First-principles data

alpha-quartz SiO2 (space group P3221), Ge on Si's site next to interstitial O, charge -1, spin 1/2, about C1 symmetry, nucleus: Si with 5 O at 1.64 to 1.79 Å, 1.7 Å from the atom with the most spin; DD-PBE0 on HSE06 geometries; net spin on the atom (in its Voronoi cell) -0.020 electrons